With DFT (PBEsol), we obtain for MnIrCoAl intermetallic (space group F-43m) a bulk elastic modulus of 231 GPa.

With DFT (PBEsol), we obtain for a neutral missing Rh atom (site 3 of 4) in Ti2Rh9Zn intermetallic (space group P4/mmm) (48-atom cell) a DOS within ~0.4 eV of EF of 0.936 states/eV per atom.

Calculations on a (100)-oriented surface of Fe2Pd8Ag intermetallic (space group C2/m) (6.6 Å film) with PBEsol+SOC yield a work function Φ of 4.61 eV.

Calculations on the (100) surface of LaCo2AsN (space group Cmcm) (7.5 Å film) with PBEsol+DMFT yield a max. long-lived d moment (PM state) of 0.559 μB, a largest unscreened (instantaneous) d-shell local moment of 1.576 μB and a m*/m_band of 1.789.

With BEEF-vdW, we obtain for the (101) surface of Cr2CoB2 (space group P4/mbm) (9.1 Å film) (remark: doubtful: it includes the strain energy of another functional's geometry) a surface energy σ of 3.55 J m-2.

Calculations on a sheet of Li2SeI6 (space group R-3) (2 layers) with PBEsol+D3(BJ) yield a conduction band minimum below the vacuum level of 4.47 eV.

With PET-MAD-S 1.6 (machine-learned potential), we obtain for Ag3Pd2Sn (space group C2) an atomic volume of 17.2 A^3/atom.

Calculations on Au substituting for Al in alpha-titanium aluminum carbide 312 (1 in 8) with DFT (PBEsol) yield a DOS within ~0.4 eV of EF of 0.365 states/eV per atom.

Calculations on a (101)-oriented surface of PdFeOTe (space group P4/nmm) (7.0 Å film) with HSE06 hybrid DFT (remark: doubtful: it includes the strain energy of another functional's geometry) yield a surface energy σ of 0.55 J m-2.

Calculations on BaHfAs2O8 (space group C2/m) with mBEEF yield a calculated electronic band gap of 4.75 eV.

Calculations on In12SeS3 (space group R-3m) with HSE06 hybrid DFT yield a DOS within ~0.4 eV of EF of 0.315 states/eV per atom and an energy relative to the composition-weighted average of In3Se and In3S in their R-3m forms of 2.247 meV/atom.

With HISS, we obtain for a (100)-oriented surface of Ti4Co intermetallic (space group I4/m) (3.5 Å film) (remark: doubtful: it includes the strain energy of another functional's geometry) a surface energy σ of 2.35 J m-2.

With DFT (PBEsol), we obtain for a (100)-oriented surface of MnAu2Sn6 intermetallic (space group Immm) (9.0 Å film) a magnetization M of 0.28 Bohr magnetons per atom.

Calculations on a neutral Se self-interstitial in Ta3MoS6Se2 (space group Imm2) (24-atom cell, from the pure elements) with rVV10 yield a defect formation energy of 2.11 eV.

Calculations on the (10-11) surface of Rh2AgSn4 (space group R-3m) (10.9 Å film) with r2SCAN meta-GGA yield a surface energy σ of 0.89 J m-2.

Calculations on Hg substituting for Cu (site 2 of 2) in Cu3SbSe4 (space group I-42m) (1 in 12) with vdW-DF-cx yield a DOS within ~0.4 eV of EF of 0.383 states/eV per atom.

With r2SCAN meta-GGA, we obtain for a (11-20)-oriented surface of TlMnSbI6 (space group P312) (15.0 Å film) a valence band maximum below the vacuum level of 6.21 eV.

Calculations on a (100)-oriented surface of lead tin telluride (Pb4SnTe5) (space group Immm) (6.8 Å film) with DFT (PBEsol) yield a surface energy σ of 0.47 J m-2.

With MACE-MPA-0+D3(BJ) (machine-learned potential), we obtain for a sheet of NiO2 (space group R-3m) (1 layer) a cleavage energy Ecl of 0.10 J m-2.

With DFT (PBEsol), we obtain for Ba2AuS2Cl (space group C2/m) an average nearest-neighbor distance ⟨dNN⟩ of 2.729 Å.

Calculations on a (10-11)-oriented surface of Ir (iridium) (space group R-3m) (11.7 Å film) with r²SCAN+SOC yield a DOS within ~0.2 eV of EF of 1.190 states/eV per atom.

With DFT (PBEsol), we obtain for Te substituting for At (site 2 of 3) in K4NaAt5 (space group R-3m) (1 in 15) a calculated maximum gap around the Fermi energy of 2.306 eV and a calculated highest occupied to lowest unoccupied eigenvalue gap of 0.000 eV.

With PET-OMat-S (machine-learned potential), we obtain for a (100)-oriented surface of ruthenium nickel silicide (Ru4NiSi5) (space group C2/m) (17.6 Å film) a surface energy σ of 1.37 J m-2.

Calculations on Ag substituting for Zn in ScPt6Zn intermetallic (space group P4/mmm) (1 in 4) with vdW-DF-C09 (remark: doubtful: it includes the strain energy of another functional's geometry) yield a ΔE_sub of 1.72 eV.